DFT results

At the r²SCAN level, Mg2CdS3 [Fdd2] shows an energy separation between the two highest valence bands of 0.00 eV.
According to r²SCAN, K2(HCO3)F·H2O [P21/m] has an energy separation between the two highest valence bands of 0.00 eV.
At the r2SCAN+rVV10 level, PtBe2Br8 [#12] shows an energy separation between the two highest valence bands of 0.05 eV.
At the r²SCAN level, Ti2Dy2O5Se2 [#139] shows an energy separation between the two highest valence bands of 0.00 eV.
According to r2SCAN+rVV10, KPHSe3 [#12] has an energy separation between the two highest valence bands of 0.23 eV.
At the r2SCAN+rVV10 level, Pb2Rb2Te2Se [#12] shows an energy separation between the two highest valence bands of 0.84 eV.
According to r²SCAN, Rb2BO3H [#62] has an energy separation between the two highest valence bands of 0.00 eV.
According to r²SCAN, LaSe2H2Cl [#11] has an energy separation between the two highest valence bands of 0.39 eV.
At the r²SCAN level, Zn3Sb4O6F6 [I-43m] shows an energy separation between the two highest valence bands of 0.00 eV.
According to r²SCAN, Pb2As2O5 [P21/c] has an energy separation between the two highest valence bands of 0.00 eV.
At the r²SCAN level, Cd3SiO5 [P4/nmm] shows an energy separation between the two highest valence bands of 0.00 eV.
According to r2SCAN+rVV10, Cs3InI4 [Cmmm] has an energy separation between the two highest valence bands of 0.80 eV.
At the r2SCAN+rVV10 level, NbSBr3 [#15] shows an energy separation between the two highest valence bands of 0.06 eV.
At the r2SCAN+rVV10 level, GeS2 [#137] shows an energy separation between the two highest valence bands of 0.00 eV.
At the r2SCAN+rVV10 level, Hg3Cs2I8 [#8] shows an energy separation between the two highest valence bands of 0.03 eV.
At the r2SCAN+rVV10 level, C3H7NO [#2] shows an energy separation between the two highest valence bands of 0.24 eV.